First-principles data

hexagonal BaSi2 (space group P6/mmm, #191), (10-11) surface plane / r²SCAN / workfunction 3.1 eV